Simulation summary

[HSE06+D3(BJ)] Hf3NbS8 (space group No. 164), point defect Br_S (site 3 of 4), 1 in every 24 substituted: density of electronic states g(E) within roughly 0.4 eV on either side of the Fermi level = 0.257 states/eV per atom
[WC] RbMgSb (space group No. 129), (100)-oriented surface, 17.0 Å thin film: CBM depth below vacuum = 2.59 eV
[GGA-PBEsol] ordered YAgSe0.5S0.5Te (space group No. 8): mixing enthalpy with respect to R-3m YAgSeTe and R-3m YAgSTe = 9.255 meV per atom
[r²SCAN+D3(BJ)-ATM] Zn3Sn2O7 (space group Cmc21): calculated largest gap near E_F = 1.921 eV, calculated E_gap (HOMO-LUMO) = 1.921 eV
[HSE] Ba2TiRuO6 (space group No. 139), point defect O_i^{×}, supercell of 30 atoms: net μ_spin per cell = 6 Bohr magnetons, highest spin moment of any atom = 1.247 Bohr magnetons
[DFT-LDA] BaCu2InSe2S2 (space group Fmm2): density of electronic states g(E) within roughly 0.4 eV on either side of the Fermi level = 0.350 states/eV per atom
[HSE] Rb2PdF6 (space group Fm-3m), (111) surface, 19.8 Å film: ionisation energy = 8.66 eV
[GGA-PBEsol] Ti2NbMoC4 (space group No. 166), (11-20)-oriented surface, 7.7 Å thin film: electron work function = 3.95 eV
[HSE] Li3NbO4 (trilithium niobate) (space group No. 31): calculated largest gap near E_F = 7.123 eV, calculated E_gap (HOMO-LUMO) = 7.123 eV
[HSE] Y2Pd5Cu5 (space group No. 47), point defect Zr_Y (18-fold site), 1 in every 4 substituted: density of electronic states g(E) within roughly 0.4 eV on either side of the Fermi level = 0.307 states/eV per atom
[r²SCAN] Sc8Pd4AgHgIn2 (space group No. 10): ΔH_f = -0.67 eV/atom
[GGA-PBEsol] YTaN2O (space group No. 62), (100)-oriented surface, 5.7 Å thin film: CBM depth below vacuum = 2.75 eV
[r²SCAN] Mg2HgZnTe4 (space group Pm), Bi substituting for Te (next to 1 Hg, 1 Mg and 2 Zn), 1 in 16: a-axis length = 7.879 Å, unit-cell edge length b = 4.527 Å, c-axis lattice parameter = 7.902 Å, mean distance between the dopant and its 4 nearest neighbours = 2.799 Å, relative change in volume per atom = 0.330 %
[GGA-PBEsol] Pd3Se2 (space group No. 63): frequency of the lowest Γ-point optical mode (negative values denote imaginary frequencies) = 44.02 cm^-1
[GGA-PBEsol] ordered Mg0.4Cd0.2Zn0.4Se (space group No. 160), (11-20)-oriented surface, 4.1 Å thin film: ionisation energy = 5.77 eV
[TM] Ti5Al11 (space group No. 99), point defect V_Ti^{×} (site 4 of 5), supercell of 32 atoms: density of electronic states g(E) within roughly 0.4 eV on either side of the Fermi level = 0.459 states/eV per atom